Calculated properties

With PBE+D3(BJ), we obtain for Hf$_{2}$S$_{3}$Se (#164) a formation enthalpy of -1.61 eV/atom.